compound; space group; observed; theory; formation energy [eV per atom]
RuIrS4; P2_1/c; -; r²SCAN; -0.54
MnPd7Sb2; I4/mmm; -; r²SCAN; -0.41
NbVO4; P2_1/c; -; r2SCAN+U; -2.82
Gd4Zn3Si5; Pmm2; -; r²SCAN; -0.70
Gd5Po2O10Cl3; C2/m; -; r²SCAN; -2.80
Zr4Co; I4/m; -; r²SCAN; -0.08
FeAl (iron monoaluminide); Cmmm; FeAl (Pm-3m): formation enthalpy -51.04 kJ/mol (298 K); r²SCAN; -0.23
Zn(HSeO3)2·4H2O; C2/c; -; r2SCAN+rVV10; -1.07
Ag5Al; Pmmn; -; r²SCAN; -0.02
Au6Al2Ge; C2/m; -; r²SCAN; -0.15
Ca2AcPaSe6; R3; -; r2SCAN+rVV10; -1.98
Cs2LiAmCl6; Fm-3m; -; r2SCAN+rVV10; -2.38
NiRh2Ir; I4/mmm; -; r²SCAN; -0.01
CuAg4Ga7; P-3m1; -; r²SCAN; 0.05
Sr3CrN4; Pnma; -; r²SCAN; -1.05
NiAuZn4; C2/m; -; r²SCAN; -0.16
K2YPuO6; Fm-3m; -; r²SCAN; -2.74
ZrAuZn2; Cmcm; -; r²SCAN; -0.42
Y2MgIr3Ge4; P-4m2; -; r²SCAN; -0.74
KBiGeS4; P2_1/c; -; r2SCAN+rVV10; -0.76
CaMg4Rh2; P4_2/mnm; -; r²SCAN; -0.32
L10 MgIn; -; -; r²SCAN; -0.14
Li2HfSe2S; Immm; -; r²SCAN; -1.57
Ta3NbV4O20; Pm; -; r²SCAN; -2.81